Computed values

Compound; Symmetry; Method; Result
LuTa3O9; P21/m, no. 11; r2SCAN; "calculated density 9.07 g cm⁻³; formation energy with respect to competing phases 5 meV per atom; atomization energy per atom 7.42 eV per atom"
Fe7Ni3; P4/mmm, no. 123; r2SCAN; "calculated density 8.20 g cm⁻³; formation energy with respect to competing phases 33 meV per atom; atomization energy per atom 4.70 eV per atom; DOS at EF 0.65 per eV per atom"